First-principles data

r2SCAN run on LiAlMo2O8 (space group P-1) finished: average total dielectric constant (electronic + ionic) = 8.7, average polar optical phonon (POP) energy = 76 meV, mean phonon energy = 52 meV
r²SCAN+rVV10 run on CdGaSbSe (space group R3m, #160) finished: constant-volume specific heat (Cv, 298 K) = 0.249 J g⁻¹ K⁻¹
r²SCAN+rVV10 run on Cr2SeS3 (space group P3m1) finished: rms vibrational amplitude of chromium along a single axis at T = 298 K = 0.081 Å, rms vibrational amplitude of selenium along a single axis at T = 298 K = 0.088 Å, rms vibrational amplitude of sulfur along a single axis at T = 298 K = 0.088 Å
r²SCAN+rVV10 and r²SCAN run on GeSi2As3 (space group C2/m) finished: frequency of the strongest IR mode = 365 cm⁻¹, intensity of the strongest infrared line = 191 km/mol, combined IR intensity of all vibrational modes = 516 km/mol, ωLO,max = 504 cm⁻¹
HSE06+SOC run on Ag5SbS4 (space group Cmc21), holes finished: largest ratio of power factor to scattering time at 300 K = 12 ×10¹⁰ W/(m K² s), largest ratio of power factor to scattering time at 600 K = 23 ×10¹⁰ W/(m K² s), largest ratio of power factor to scattering time at 900 K = 31 ×10¹⁰ W/(m K² s)
r²SCAN+SOC run on AuIn5S8 (space group F-43m, #216), electrons in the conduction band (remark: The undoped crystal's own electrons and holes change the coefficient by 10 μV/K or more up to 10¹⁸ per cm³ at 300 K, up to 10¹⁹ at 600 K and up to 10¹⁹ at 900 K, and the second set's often at heavier doping and lower temperature too. Those values hang on the gap, and on giving electrons and holes the same relaxation time. r2SCAN usually makes a gap too narrow. HSE06 gives these bands a gap of 0.56 eV) finished: 300 K Seebeck coefficient when doped to 1e+18 carriers per cubic centimeter = -107 uV/K, 300 K Seebeck coefficient when doped to 1e+19 carriers per cubic centimeter = -73 uV/K, 300 K Seebeck coefficient when doped to 1e+20 carriers per cubic centimeter = -23 uV/K
r2SCAN run on Ca5VN5 (space group Pbcm) finished: effective LO phonon energy ħω_LO = 57 meV
HSE06 run on DyMoB4 (space group Pbam), electrons finished: 600 K Seebeck coefficient when doped to 1e+18 carriers per cubic centimeter = -218 uV/K, 600 K Seebeck coefficient when doped to 1e+19 carriers per cubic centimeter = -448 uV/K, 600 K Seebeck coefficient when doped to 1e+20 carriers per cubic centimeter = -275 uV/K, 600 K Seebeck coefficient when doped to 1e+21 carriers per cubic centimeter = -111 uV/K
r2SCAN run on InIrO4 (space group P21/c, #14), temperature: 600 K finished: cubic anharmonic force as a percentage of the harmonic force at classical thermal displacements = 19, percentage contribution of four-phonon processes to the scattering of heat-carrying phonons = 10, percentage of lattice thermal conductivity from wave-like tunnelling = 4
r²SCAN+rVV10 run on Sr3Se2S (space group P-3m1) finished: volume = 29.3 Å3/atom
r²SCAN+rVV10 run on CaIn2Se4 (space group Cccm) finished: rms displacement u_rms of Ca along [100] at T = 298 K = 0.152 Å, rms vibrational amplitude of Ca in the b direction at 298 K = 0.139 Å, square root of the c-axis mean-square displacement (MSD) of Ca at 298 K = 0.120 Å, rms displacement u_rms of In along [100] at T = 298 K = 0.091 Å, rms vibrational amplitude of In in the b direction at 298 K = 0.131 Å, square root of the c-axis mean-square displacement (MSD) of In at 298 K = 0.129 Å
r²SCAN+U run on LiCoPO4 (space group C2/c), at 300 K finished: cubic anharmonic force as a percentage of the harmonic force at classical thermal displacements = 14, percentage contribution of four-phonon processes to the scattering of heat-carrying phonons = 7, percentage of lattice thermal conductivity from wave-like tunnelling = 6